Simulation summary

amorphous In-Ga mixed oxide with a molar In-to-Ga ratio of 1:1, O atom (bonded to 1 In and 2 Ga; 3.74 Å from the defect) at interstitial H (charge +1; as a hydroxyl; nearest metals Ga at 2.4 Å, Ga at 2.5 Å, In at 2.6 Å, In at 2.6 Å and In at 2.7 Å) / r2SCAN (remark: such values missed their lab check; a learned potential made the glass) / ¹⁷O quadrupolar coupling constant C_Q: 5.52 MHz / quadrupole asymmetry parameter η: 0.44
amorphous Ga2O3, O atom (bonded to 3 Ga at 1.83 to 1.93 Å), defect-free, quenched sample 6 / HSE06 on r²SCAN geometries (remark: such values missed their lab check; a learned potential made the glass) / ¹⁷O quadrupolar coupling constant C_Q: 5.82 MHz